First-principles data

- reduced-density amorphous InGaZnO4 (ρ = 5.24 g cm⁻³), O atom (bonded to 1 In, 1 Ga and 2 Zn; 3.76 Å from the defect) at interstitial H (charge +1; as a hydroxyl; nearest metals Ga at 2.5 Å, Ga at 2.6 Å, Zn at 2.6 Å, In at 2.7 Å and Ga at 2.9 Å): LAK on r2SCAN geometries (remark: such values missed their lab check; a learned potential made the glass) NQCC C_Q for ¹⁷O 1.84 MHz